Simulation summary

Crystal  Symmetry  System  Method  Remark  Atomic volume [Å³ per atom]
Zn3Au2Sc3  #189  -  r2SCAN+SOC  -  19
ScInS3  P21/m  -  PET-OMat-S+D3(BJ) (machine-learned potential)  -  24
La2Pd2PBiO2  P4mm  at 2.5 GPa  PET-OMAD-S (machine-learned potential)  -  18
Sn3Si2C3  Fmm2  -  DFT-PBEsol  doubtful: it relaxed to a cell whose proportions differ from the given one's by over 8%  17